Compound, System, Method, Remark, Result
elementary step SiBrI2* → SiBrI* + I* on Si-terminated MoSi2(10-11) (hexagonal phase), -, optB88-vdW//rev-vdW-DF2, the same calculation in rev-vdW-DF2 missed its lab check; the surface itself rearranges, "E_TS − E_IS, with the adsorbed reactant as initial state 0.10 eV"
gaseous AlOCl2, name: dichlorooxoaluminium, r2SCAN-D4//ωB97X-D3(BJ), not checked against measurements, ionization energy without geometry relaxation 11.32 eV; adiabatic IP (cation undergoes rearrangement) 10.32 eV; vertical electron affinity (VEA) 3.01 eV; adiabatic electron affinity EA_ad 3.50 eV; first VDE of the corresponding monoanion 3.97 eV
second transition state in the aqueous cleavage of the Si-O bond of Si(OH)-O at a bridgehead of the cage Si(OSiH2O)3SiH (a cluster model of SiO2) by acid hydrolysis with H3O⁺, "3 further explicit waters, etchant at 1 mol/L, associative path; at this point: H transfer", B3LYP-D4/C-PCM, -, d(Si–O) for the bond to the leaving group 1.864 Å; magnitude of the unstable-mode frequency 364 1/cm
amorphous Si3N4 with 4.3 NH2 and 4.3 NH per nm², "reaction N-H* + Ru(EtCp)(NC4H4) → N-Ru(EtCp)* + pyrrole (Ru(EtCp)(NC4H4) = (ethylcyclopentadienyl)(pyrrolyl)ruthenium) at a full inhibitor layer of acetic acid (bound by AcOH + NH2* → C2H3O2* + NH3; 4.3 per nm²), less one molecule per cell,, 1.16 nm² cell", ωB97M-V//r2SCAN+rVV10, not checked against measurements; its edge-sharing tetrahedra may be unusually reactive; one patch of a glass that a learned potential made; the slab has a lower form, "energy of the transition state with respect to the separated reactants 1.10 eV; activation barrier from the adsorbed state 2.30 eV; TS energy on the inhibited surface relative to that on the uninhibited surface, each at its best site 0.62 eV; energy change of reaction from isolated reactants to adsorbed products 0.88 eV; ΔE_r for non-interacting reactants going to non-interacting products 2.06 eV"
"loss of one O atom from adsorbed MoO2Cl2 to the Mo(110) surface, leaving MoOCl2* and O*, at a chlorine precoverage of 5.3 atoms per nm²", periodic surface cell of 1.12 square nanometres, harmonic transition-state theory on r2SCAN+rVV10//rev-vdW-DF2, "the same calculation in rev-vdW-DF2 missed its lab check on clean surfaces' barriers; the layer rearranges into a higher form than its reference, and a lower one may exist; an adsorbed state may be short-lived; it may split as it lands; may be too fast, as any rise to the separated fragments isn't counted", log10 of the forward rate coefficient in s⁻¹ at 200 °C 10.3; log10 of the forward rate coefficient in s⁻¹ at 300 °C 10.7; log10 of the forward rate coefficient in s⁻¹ at 400 °C 11.0
the reaction TiBr4(g) + 1/2 H2(g) + NH3(g) → TiN(s) + 4 HBr(g), -, rev-vdW-DF2, "this method missed its lab check, putting depositions too far uphill", "electronic reaction energy ΔE_r 1.91 eV; thermodynamic driving force as ΔG of reaction at 200 °C, each gas at 1 bar 0.74 eV; thermodynamic driving force as ΔG of reaction at 300 °C, each gas at 1 bar 0.57 eV; thermodynamic driving force as ΔG of reaction at 400 °C, each gas at 1 bar 0.39 eV"
gas-phase reaction Sc(OtBu)3 + NH3 → Sc(NH2)(OtBu)2 + tBuOH, -, PBE0-D3(BJ), -, absolute value of the TS imaginary frequency 667 1/cm; R_TS(N-H) for bond breaking 1.454 Å; R_TS(Sc-O) for bond breaking 2.127 Å; TS O-H bond distance (bond being made) 1.118 Å; TS Sc-N bond distance (bond being made) 2.147 Å
amorphous HfO2 with 6.7 OH per nm², "reaction O-H* + HfCl4 → O-HfCl3* + HCl at a full inhibitor layer of HCOOH (bound by HCOOH + OH* → CHO2* + H2O; 6.7 per nm²), less one molecule per cell,, 1.19 nm² cell", HSE06-D3(BJ)//r2SCAN+rVV10, "not checked against measurements; from a constrained structure, not a true saddle; one patch of a glass that a learned potential made", "energy of the transition state with respect to the separated reactants 1.06 eV; activation barrier from the adsorbed state 2.44 eV; TS energy on the inhibited surface relative to that on the uninhibited surface, each at its best site 2.82 eV"
gas-phase dissociative electron attachment e⁻ + MgH(NEtMe) → Mg(NEtMe) + H⁻, -, CCSD(T)//ωB97X-D3(BJ), not checked against measurements, minimum energy thermochemically required for the reaction at 0 K 2.28 eV
gas-phase dissociation AcOnBu → CH3C(O)OCH2 + nPr, parent molecule: butyl acetate, B2GP-PLYP-D3(BJ)//ωB97X-D3(BJ), not checked against measurements; a structure keeps a stray imaginary mode, ΔE_diss(0 K) 3.66 eV
an O vacancy in amorphous Ga-Zn oxide (Ga:Zn = 5:1), 174-atom sample no. 2, r2SCAN + transition-state theory, a learned potential made the glass; not checked against measurements, "common logarithm of the defect's effective diffusion coefficient in cm² s⁻¹, 100 °C, E_F = E_C, trapping at charge 0 included -22.9; common logarithm of the defect's effective diffusion coefficient in cm² s⁻¹, 200 °C, E_F = E_C, trapping at charge 0 included -18.2; common logarithm of the defect's effective diffusion coefficient in cm² s⁻¹, 300 °C, E_F = E_C, trapping at charge 0 included -15.1; common logarithm of the defect's effective diffusion coefficient in cm² s⁻¹, 400 °C, E_F = E_C, trapping at charge 0 included -13.0"
diamond cubic Si, "Hf_i, charge 0, spin 1, about C3v symmetry, nucleus: Hf with 10 Si at 2.47 to 2.82 Å, part of the defect and with the most spin", DFT-HSE06, "hardly checked against measurements for such a metal; the ground state is unsure; sensitive to the k-mesh; rough, as it's sensitive to the k-mesh; the orbital term is left out, and may be large; the isotropic part lacks core polarization", isotropic component of the ¹⁷⁷Hf hyperfine tensor -3.66 MHz; ¹⁷⁷Hf dipolar HFC A_dip (A∥ = A_iso + 2A_dip) -1.92 MHz
Al_i in amorphous MgSiO3, "defect charge +3, E_F at mid-gap, mean over cells (lowest-energy site in each)", PBEsol on r2SCAN geometries, not checked against measurements; a learned potential made the glass, dissolution energy relative to bulk Al -2.41 eV; solution energy relative to a free Al atom -6.22 eV
gas-phase dissociation Si(NEt2)(OMe)3 → Si(NEt2)(OMe)2 + OCH3, -, r2SCAN-D4//ωB97X-D3(BJ), not checked against measurements, ΔE_diss(0 K) 4.89 eV
C54-Si2Ti, "diffusion of the Ni_Ti-V_Ti complex, path: the lowest for long-range travel along one line", RPBE, not checked against measurements, "lowest principal value of the elastic dipole difference, saddle point minus orientation-averaged ground state (positive = expansive) 2.3 eV; intermediate principal value of the saddle-point elastic dipole tensor relative to the orientation-averaged ground state (positive = expansive) 8.7 eV; highest principal value of the activation elastic dipole tensor (saddle point minus orientation-averaged ground state, positive for expansion) 15.9 eV"
monoclinic Ga2O3, "Se_O, 3-fold O site (2 Ga_oct neighbors), q = 0, n_def = 1e20 cm⁻³", r2SCAN + T-matrix and Boltzmann transport, this method missed its lab check, average inverse relaxation time for phonon-defect scattering at 1.5 THz (mass term only) 0.39 ns⁻¹; average inverse relaxation time for phonon-defect scattering at 2 THz (mass term only) 1.7 ns⁻¹; average inverse relaxation time for phonon-defect scattering at 3 THz (mass term only) 21 ns⁻¹; average inverse relaxation time for phonon-defect scattering at 4 THz (mass term only) 27 ns⁻¹; average inverse relaxation time for phonon-defect scattering at 6 THz (mass term only) 26 ns⁻¹